DFT results

| Compound | Symmetry | Functional | Mean plasma frequency [eV] |
|---|---|---|---|
| tetragonal cobalt germanide Co3Ge4 | #98 | r2SCAN, from the Fermi surface | 2.59 |
| Mo3AlSi5 | C2 | r2SCAN, from the Fermi surface | 2.57 |
| tetragonal barium rhodium boride BaRh2B2 | #139 | r2SCAN, from the Fermi surface | 3.12 |
| CaPaP2 | R-3m | r2SCAN, from the Fermi surface | 1.44 |
| hexagonal cesium molybdenum sulfide Cs2Mo3S3 | #187 | r2SCAN+rVV10, from the Fermi surface | 2.25 |
| LiHg3 | P63/mmc | r2SCAN+rVV10, from the Fermi surface | 6.85 |
| hexagonal Ca-Zn-Ga compound CaZnGa4 | #187 | PBE, from the Fermi surface | 7.00 |
| ScZr3Cd4 | Im-3m | r2SCAN, from the Fermi surface | 2.76 |
| tetragonal cesium indium arsenide CsIn4As2 | #139 | r2SCAN, from the Fermi surface | 2.39 |
| orthorhombic manganese cobalt boride MnCo2B4 | #71 | r2SCAN, from the Fermi surface | 2.84 |
| orthorhombic potassium palladium arsenide K3Pd2As4 | #38 | r2SCAN+rVV10, from the Fermi surface | 1.85 |
| Zr2AsTe2 | R-3m | r2SCAN+rVV10, from the Fermi surface | 3.63 |
| K2Lu3Zn5Ge5 | P3m1 | r2SCAN, from the Fermi surface | 2.75 |
| trigonal sodium tin arsenide Na6SnAs | #150 | r2SCAN, from the Fermi surface | 2.13 |
| rhombohedral potassium platinum copper antimonide KPt2Cu2Sb2 | #166 | r2SCAN, from the Fermi surface | 4.46 |
| orthorhombic potassium titanium bismuth telluride KTi3Bi3Te | #69 | r2SCAN, from the Fermi surface | 2.42 |
| YFeIr | Imma | r2SCAN, from the Fermi surface | 3.87 |
| tetragonal rubidium copper mercury telluride Rb10Cu7Hg5Te20 | #115 | r2SCAN, from the Fermi surface | 3.86 |
| tetragonal magnesium hafnium antimonide MgHfSb | #139 | r2SCAN, from the Fermi surface | 4.51 |
| Cu20Ge19O30 | P2/m | r2SCAN, from the Fermi surface | 3.73 |
| monoclinic barium silver copper selenide BaAg2CuSe3 | #11 | r2SCAN, from the Fermi surface | 3.46 |
| rhombohedral sodium tin arsenide NaSn2As2 | #166 | r2SCAN, from the Fermi surface | 2.66 |
| monoclinic barium lanthanum palladium phosphide BaLaPd2P2 | #4 | r2SCAN, from the Fermi surface | 2.17 |
| orthorhombic Th-Pd-Ga compound ThPdGa2 | #63 | r2SCAN, from the Fermi surface | 3.10 |